{"formula": "Ir3 Mn2 Ru1(103) surface", "sg": "#123", "xc": "r2SCAN", "work function [eV]": 5.07}
{"formula": "Mg5 O6 V1", "sg": "#12", "xc": "r2SCAN+U", "magnetic moment per atom [Bohr magnetons per atom]": 0.00}